HSEsol gives CI2Y2 [R-3m] a calculated smallest direct gap of 1.530 eV.
PBEsol predicts that the SSn5Te4 (11-20) surface [R-3m] (6.6 Å film) has a calculated smallest direct gap of 0.355 eV.